First-principles data

With r2SCAN+rVV10 with HSE06 band edges + a hydrogenic model with r2SCAN's band mass, we obtain for an Ag substitutional on Sn in romarchite (tin(II) oxide) (growth conditions chosen to minimise the dopant's formation energy, chemical potentials of 0 eV (Ag) and 0 eV (Sn) referenced to the elements) (remark: an unsure finite-size correction; not converged with the cell's size; not checked against measurements) a defect formation energy at the valence band maximum (q = 0) of 1.58 eV. With r2SCAN with HSE06 band edges, we obtain for Ni in an interstitial position in anatase (titanium(IV) oxide) (under the most favourable growth conditions for the dopant, Δμ_Ni = 0 eV relative to the elemental phase) (remark: a lower state may be missing; not checked against measurements) a defect formation energy at the valence band maximum (q = +3) of -6.53 eV, a defect formation energy at the valence band maximum (q = +2) of -4.81 eV, a defect formation energy at the valence band maximum (q = +1) of -1.96 eV and an E_form (E_F at midgap) of -1.18 eV. With r2SCAN with HSE06 band edges, we obtain for interstitial Ru in ferroelectric LiNbO3 (R3c) (in the growth that favours it most, with chemical potentials relative to the elements of 0 eV for Ru) (remark: a lower state may be missing; an unsure finite-size correction; the guest may have taken a host atom's site; not checked against measurements) a defect formation energy at the valence band maximum (q = +5) of -12.06 eV, a defect formation energy at the valence band maximum (q = +4) of -9.91 eV and an E_form (E_F at midgap) of 0.15 eV. With r2SCAN with HSE06 band edges + a polaron self-interaction correction, we obtain for Se on O's site in cubic Y2O3 (Ia-3) (in the growth that favours it most, with chemical potentials relative to the elements of -4.2 eV for Se and -6.46 eV for O) (remark: not checked against measurements) a defect formation energy at the valence band maximum (q = +1) of 0.87 eV. With r2SCAN+rVV10 with HSE06 band edges, we obtain for W in an interstitial position in γ-indium(II) selenide (No. 160) (under the most favourable growth conditions for the dopant, Δμ_W = 0 eV relative to the elemental phase) (remark: a lower state may be missing; not checked against measurements) a defect formation energy at the valence band maximum (q = +2) of 3.66 eV, a defect formation energy at the valence band maximum (q = +1) of 4.33 eV, a defect formation energy at the valence band maximum (q = 0) of 4.69 eV, a defect formation energy at the valence band maximum (q = -1) of 5.87 eV, a defect formation energy at the valence band maximum (q = -2) of 7.28 eV and a defect formation energy at the valence band maximum (q = -3) of 8.86 eV. With r2SCAN with HSE06 band edges, we obtain for a Ce substitutional on Ga in beta-gallium sesquioxide (No. 12) (4i site, CN = 6 (O), d_avg = 2.00 Å, optimal growth limit for incorporation, with μ_Ce − μ_Ce(elemental) = -4.46 eV and μ_Ga − μ_Ga(elemental) = -0.17 eV) (remark: not checked against measurements) a defect formation energy at the valence band maximum (q = +1) of -1.36 eV and an E_form (E_F at midgap) of 0.74 eV. Calculations on an As substitutional on O in magnesium aluminium oxide spinel (chemical potentials referenced to the elemental phases) with HSE06 (remark: not checked against measurements) yield a defect formation energy at the valence band maximum (q = -1) of 14.46 eV. With r2SCAN with HSE06 band edges, we obtain for Pt in an interstitial position in gallium monoarsenide (under the most favourable growth conditions for the dopant, Δμ_Pt = -0.94 eV relative to the elemental phase) (remark: a lower state may be missing; not checked against measurements) a defect formation energy at the valence band maximum (q = +1) of 2.61 eV, a defect formation energy at the valence band maximum (q = 0) of 2.80 eV and an E_form (E_F at midgap) of 2.80 eV.